{"formula": "NiSi", "sg": "Pnma", "case": "P on Si's site near Si on Ni's site", "xc": "r²SCAN", "remark": "not checked against measurements", "E_f − E_f(P_Ni) [eV]": -0.27}